Simulation summary

According to PBEsol, ordered In₀.₅Ga₀.₅Ni (P4/mmm, tetragonal) has a formation enthalpy of -0.28 eV/atom.
At the r2SCAN+rVV10+SOC level, ZrSn₂S₂Se₄ (C2/m, monoclinic) (at a pressure of 0.5 GPa) shows a calculated band gap Eg of 0.40 eV.
According to optB88-vdW, SrAuCuSi2 (I-4m2) has a volume of 19.0 A^3/atom.
At the r2SCAN+SOC level, the magnesium mercury zinc sulfide MgHg₂Zn₂S₅ (Imm2, orthorhombic) shows a calculated Eg^dir of 1.102 eV.